r2SCAN run on ZnAs (zinc monoarsenide) (P-1) finished: average on-site IFC (Zn) = 88 N/m, average on-site IFC (As) = 142 N/m
r2SCAN run on KAlSiO4 (P31c) finished: average on-site IFC (K) = 35 N/m, average on-site IFC (Al) = 486 N/m, average on-site IFC (Si) = 777 N/m, average on-site IFC (O) = 342 N/m
r2SCAN run on Sn7GeO16 (Immm) finished: average on-site IFC (Sn) = 430 N/m, average on-site IFC (Ge) = 331 N/m, average on-site IFC (O) = 246 N/m
r2SCAN run on zircon-type samarium orthoarsenate finished: average on-site IFC (Sm) = 236 N/m, average on-site IFC (As) = 797 N/m, average on-site IFC (O) = 263 N/m
r²SCAN+U run on Cr3BO6 (Pnma) finished: average on-site IFC (Cr) = 381 N/m, average on-site IFC (B) = 445 N/m, average on-site IFC (O) = 303 N/m
r²SCAN+rVV10 run on Ga2ZrI6 (R-3) finished: average on-site IFC (Ga) = 28 N/m, average on-site IFC (Zr) = 137 N/m, average on-site IFC (I) = 53 N/m
r2SCAN run on Ba3Si4P6 (P21/m) finished: average on-site IFC (Ba) = 59 N/m, average on-site IFC (Si) = 213 N/m, average on-site IFC (P) = 151 N/m
r2SCAN run on Cu2F5 (C2/c) finished: average on-site IFC (Cu) = 285 N/m, average on-site IFC (F) = 119 N/m
r²SCAN+rVV10 run on Cs3GaSe3 (P21/c) finished: average on-site IFC (Cs) = 28 N/m, average on-site IFC (Ga) = 150 N/m, average on-site IFC (Se) = 81 N/m
r2SCAN run on SbO2F (Cc) finished: average on-site IFC (Sb) = 602 N/m, average on-site IFC (O) = 278 N/m, average on-site IFC (F) = 102 N/m
r2SCAN run on Rh2VSn (I4/mmm) finished: average on-site IFC (Rh) = 139 N/m, average on-site IFC (V) = 129 N/m, average on-site IFC (Sn) = 184 N/m
r2SCAN run on NiCr2S4 (C2/m) finished: average on-site IFC (Ni) = 90 N/m, average on-site IFC (Cr) = 183 N/m, average on-site IFC (S) = 152 N/m
r2SCAN run on double perovskite Ca2GaNbO6 finished: average on-site IFC (Ca) = 122 N/m, average on-site IFC (Ga) = 253 N/m, average on-site IFC (Nb) = 493 N/m, average on-site IFC (O) = 198 N/m
r²SCAN+rVV10 run on BaCaMgBi2 (Cmc21) finished: average on-site IFC (Ba) = 49 N/m, average on-site IFC (Ca) = 59 N/m, average on-site IFC (Mg) = 65 N/m, average on-site IFC (Bi) = 74 N/m
r2SCAN run on Li3FeN2 (lithium nitridoferrate(III)) (Ibam) finished: average on-site IFC (Li) = 81 N/m, average on-site IFC (Fe) = 293 N/m, average on-site IFC (N) = 187 N/m
r2SCAN run on Er2CuB4O10 (P21/c) finished: average on-site IFC (Er) = 260 N/m, average on-site IFC (Cu) = 227 N/m, average on-site IFC (B) = 475 N/m, average on-site IFC (O) = 347 N/m